Compound & Space group & Case & Functional & Remark & Result \\
\hline
monoclinic O₈TiV₃ & P2/m & under biaxial strain of +1% in the (001) plane & DFT (LDA) & - & N(E) within ~0.4 eV of E_F 0.512 states/eV per atom; spin polarisation of the electronic states near the Fermi level 82.14 %; max. atomic spin moment m_s 1.310 Bohr magnetons \\
LiMg6MnO8 & P4/mmm & - & DFT-r2SCAN & - & N(E) within ~0.4 eV of E_F 0.032 states/eV per atom; spin polarisation of the electronic states near the Fermi level 99.88 %; max. atomic spin moment m_s 3.314 Bohr magnetons \\
hexagonal Co₆Ge₆Hf & P6/mmm & +1% uniaxial strain parallel to [112̄0] & DFT-PBEsol & - & N(E) within ~0.4 eV of E_F 0.706 states/eV per atom; strain energy 1.065 meV/atom; applied uniaxial stress (σ > 0 for tension) 2.709 GPa \\
orthorhombic ordered Hg₀.₅Zn₁.₅SnO₃ & Pmm2 & at 6 GPa & vdW-DF & doubtful & N(E) within ~0.4 eV of E_F 0.093 states/eV per atom \\